HSE06 hybrid DFT gives Lu₂OS₂ (P2₁/c) a ΔH_f of -2.8 eV per atom.

SevenNet-0 (machine-learned potential) predicts that RuCrP2 (Pmc21) (remark: without LO-TO splitting) has a highest-frequency Γ mode without LO–TO splitting of 356 cm^-1.

rSCAN gives TiSnBr₆ (Fm3̄m) a calculated E_g of 1.5 eV.

WC gives MoTiZrN₃ (I4mm) (remark: doubtful: it includes the strain energy of another functional's geometry) a ΔH_f of -1.4 eV per atom.

DFT (PBEsol) gives Nb10Pb7 (P-31m) a ΔH_f of 0.3 eV per atom.

rMS-RPBEl predicts that Mn₂Ag₂NiO₆ (R3) (P = 4 GPa) has a maximum site-projected spin moment of 2.753 μB.

DFT (PBEsol) predicts that ZrCuF₆ (R3̄) has an electron spin polarization in an energy window around E_F of -99.61 % and a maximum site-projected spin moment of 0.777 μB.

DFT (PBEsol) predicts that Lu₂Ba₃Se₆ (I4/mmm) has a volume per atom of 32 Å³/atom.

r2SCAN meta-GGA predicts that ordered GeTe₀.₅S₁.₅ (C2) (under uniaxial strain of +0.5% in the [010] direction) (remark: doubtful) has a direction-averaged hole mass m_h (harmonic mean) of 1.412 mₑ.

r2SCAN meta-GGA gives Mn₂LaSiN (Cmcm) (under uniaxial strain of -1.5% in the [100] direction) a maximum site-projected spin moment of 3.455 μB, an E_strained − E_unstrained of 1.815 meV/atom and a longitudinal stress in uniaxial tension (+) or compression (−) of -2.216 GPa.

optB86b-vdW predicts that NiMnBa₂As₂N (P1) (up-up-down spin configuration) has an average DOS within approximately ±0.4 eV of the Fermi level of 0.522 states/eV per atom, an electron spin polarization in an energy window around E_F of 2.65 % and a maximum site-projected spin moment of 1.463 μB.

PET-OMat-S (machine-learned potential) predicts that AlFe₆Si (P4/mmm) has a volume per atom of 12 Å³/atom.

DFT-LDA predicts that FeMg₂O₄ (Cmmm) (magnetic ordering: 120° spiral) has a total magnetic moment per atom of 0.0 μ_B/atom.

HSE06+D3(BJ) predicts that TiZrSe₂Te₂ (P3m1) (P = 1.5 GPa) has an average DOS within approximately ±0.2 eV of the Fermi level of 0.159 states/eV per atom.

r2SCAN meta-GGA gives RuMn₅ (Amm2) an average DOS within approximately ±0.2 eV of the Fermi level of 1.197 states/eV per atom.

rigid-ion Morse (force field) predicts that Sc₂SiO₅ (Pnma) has a bulk modulus of 152 GPa.